DFT results

PET-OMat-S (machine-learned potential) gives AlIn₆P₅As₂ (space group R3m) (+3% equibiaxial strain in (0001)) a volume of 27.6 Å^3/atom.
DFT (PBE) gives Hf2Cu (space group Fd-3m) a theoretical density of 11.23 g/cm³, a mean nearest-neighbour (NN) spacing of 2.963 Å, a lattice parameter along the a axis of 7.924 Å and a mean bond length between the Hf site and its 6 nearest neighbours of 2.802 Å.